Computed values

interface of Si0.375Ge0.625 with Si0.125Ge0.875 on Si0.25Ge0.75(110) by HSE06 with spin–orbit coupling -> band offset CBM(Si0.125Ge0.875) − CBM(Si0.375Ge0.625) 0.0820 eV, band offset VBM(Si0.375Ge0.625) − VBM(Si0.125Ge0.875) -0.217 eV, computed band gap of Si0.375Ge0.625 0.962 eV, computed band gap of Si0.125Ge0.875 0.826 eV